Computed values

[r²SCAN] Al2ZnPtNi2 (space group P-3m1): bulk modulus = 182 GPa